DFT results

We ran PET-OMAD-S (machine-learned potential) on Ni2Si3 (space group P63/mmc) (remark: without LO-TO splitting) and found that its top zone-centre optical mode is 387 cm^-1.